Calculated properties

Within r2SCAN+rVV10, Sc2Ti2O7 [C2/m, no. 12] is found to have a density of 3.46 g/cm³, an energy above competing phases of 25 meV/atom and a cohesive energy of 7.07 eV/atom.
NbRuP [Pnma] was studied in DFT-r2SCAN, where its formation energy equals -0.9 eV per atom.
AgCrP2Se6 [C2/c, no. 15] was studied in r2SCAN+rVV10, where its density equals 4.96 g/cm³, its energy above competing phases equals -42 meV/atom and its cohesive energy equals 3.38 eV/atom.
the (01-12) LiGdTe2 surface [P3m1, no. 156] was studied in DFT-r2SCAN, where its surface energy equals 0.3 J/m².